DFT results

| formula | symmetry | system | functional | remark | highest optical phonon frequency at Γ [cm⁻¹] |
|---|---|---|---|---|---|
| Be2ZnHgS4 | P-42m | -1% biaxial strain in the (001) plane | PET-OMAD-S (machine-learned potential) | without LO-TO splitting | 552 |
| Rh2CuAl9 | P-3m1 | - | PET-OMat-S (machine-learned potential) | without LO-TO splitting | 381 |
| KLiHgSe2 | I-4m2 | - | PET-OMAD-S (machine-learned potential) | without LO-TO splitting | 291 |
| TlCdSbCl6 | P312 | - | DFT-PBEsol | without LO-TO splitting | 245 |
| Fr2NaBiH2F4 | I4/mmm | - | DFT-PBEsol | without LO-TO splitting | 1177 |
| LuAgO | P4/nmm | - | HISS | without LO-TO splitting | 578 |
| L12 HfPt3 | Pm-3m | - | SevenNet-0 (machine-learned potential) | without LO-TO splitting | 120 |
| ScSnTe | P4/nmm | +1% isotropic strain within the (001) plane | DFT-PBEsol | without LO-TO splitting | 197 |
| CoNi3Cu2 | P2/m | - | EAM (force field) | without LO-TO splitting | 308 |
| WV2SiC4 | P3m1 | - | DFT (r2SCAN) | without LO-TO splitting | 762 |
| SrRuO3 | I4/mcm | +2% uniaxial strain along [001] | DFT-PBEsol | without LO-TO splitting | 670 |
| In2Ga2As3Sb | P3m1 | under 1.5 GPa | GFN1-xTB (tight binding) | without LO-TO splitting | 259 |
| L21 TiCo2Ge | - | - | MACE-MPA-0 (machine-learned potential) | without LO-TO splitting | 246 |
| Ir3Co | Pm-3m | - | DFT (r2SCAN) | doubtful: a missing or small moment may come from starting with too little spin, or none; without LO-TO splitting | 201 |
| Mo4S7Te | R3m | - | DFT-PBEsol | without LO-TO splitting | 441 |
| Ag3Au3O4 | R-3m | - | DFT-PBEsol | without LO-TO splitting | 599 |